Computed values

## BiSb3S2Te4 [Cm], Pb replacing Sb (site 3 of 3), 1 in 9
PBE+D3(BJ) results
remark: doubtful
substitution energy: -0.63 eV

## wulfenite (lead molybdenum oxide), Nb replacing Mo, 1 in 4
SCAN results
remark: doubtful: it includes the strain energy of another functional's geometry
substitution energy: 0.28 eV

## Hf2ZrSnO8 [Pmmm], La substituting for Hf (site 1 of 2), 1 in 4
DFT-r2SCAN results
substitution energy: 4.48 eV

## CdI2-type MgBr2 [P-3m1], Te substituting for Br, under -0.5% of biaxial strain in the (0001) plane, 1 in 18
MACE-MPA-0+D3(BJ) (machine-learned potential) results
substitution energy: 2.88 eV

## TaWS3Se [P3m1], Te replacing Se (next to 3 W), 1 in 6
PET-OMat-S (machine-learned potential) results
remark: doubtful: it includes the strain energy of another functional's geometry
substitution energy: 0.74 eV

## LiHg3 [P63/mmc], Cd replacing Li, under +1.2% of biaxial strain in the (0001) plane, 1 in 6
DFT-PBEsol results
substitution energy: 1.02 eV

## LaMn2Si2 [I4/mmm], Ga replacing Si, 1 in 10
PET-OMat-S (machine-learned potential) results
substitution energy: 0.88 eV

## SnGe13Si2 [P3m1], Bi replacing Ge (site 8 of 13), 1 in 39
DFT (LDA) results
remark: doubtful
substitution energy: 1.37 eV

## MoSi2-type Cr2Al, Sn replacing Al, 1 in 9
DFT-PBEsol results
remark: doubtful: it includes the strain energy of another functional's geometry
substitution energy: 0.96 eV

## LiCl (lithium chloride) [Immm], S replacing Cl, under +1.5% of biaxial strain in the (110) plane, 1 in 27
PET-OMat-S (machine-learned potential) results
substitution energy: 2.53 eV

## Al3N2As [Cm], Ge replacing As, 1 in 5
DFT-r2SCAN results
remark: doubtful: it includes the strain energy of another functional's geometry
substitution energy: 0.40 eV

## SnGe2SeTe2 [P3m1], Sb replacing Se, 1 in 4
DFT-PBEsol results
substitution energy: 1.01 eV

## FeB-type titanium monoboride, C replacing B, 1 in 16
DFT-PBE results
substitution energy: 0.30 eV

## FeAu7 [I4/mmm], vanadium replacing Fe, 1 in 4
DFT-PBEsol results
substitution energy: -0.32 eV

## InGaAlP3 [Imm2], Sn replacing P (next to 2 Al and 2 In), 1 in 15
DFT-PBE results
substitution energy: 2.36 eV

## Co4NiSi10 [P-1], Au substituting for Co (site 2 of 2), 1 in 8
r²SCAN+rVV10 results
remark: doubtful: it includes the strain energy of another functional's geometry
substitution energy: 2.13 eV

## Ge7Si5 [P3m1], Bi replacing Si (site 4 of 5), 1 in 15
LAK results
remark: doubtful: it includes the strain energy of another functional's geometry
substitution energy: 1.67 eV

## wurtzite beryllium telluride, Bi replacing Te, 1 in 18
RPBE results
remark: doubtful: it includes the strain energy of another functional's geometry
substitution energy: 2.40 eV

## scheelite hafnium germanate, N replacing O, 1 in 16
SevenNet-l3i5 (machine-learned potential) results
substitution energy: 4.79 eV

## HgZnSe2 [P3m1], Sb replacing Se (next to 3 Hg and 1 Zn), 1 in 16
vdW-DF-C09 results
remark: doubtful: it includes the strain energy of another functional's geometry
substitution energy: 1.39 eV

## ZnSiN2 (zinc silicon nitride) [P3m1], Sb replacing Si, under +1.2% of biaxial strain in the (0001) plane (on the ordered crystal's own axes), 1 in 9
DFT (LDA) results
remark: doubtful: it includes the strain energy of another functional's geometry
substitution energy: 4.04 eV

## GeSi5 [P-3m1], Bi replacing Ge, 1 in 8
RPBE results
remark: doubtful: it includes the strain energy of another functional's geometry
substitution energy: 1.66 eV

## CoP [Pnma], Cu substituting for Co, 1 in 16
DFT (LDA) results
remark: doubtful: it includes the strain energy of another functional's geometry
substitution energy: 2.19 eV

## YSc3O6 [R3], Ti replacing Sc (site 1 of 3), 1 in 12
PET-OMat-S (machine-learned potential) results
substitution energy: 1.26 eV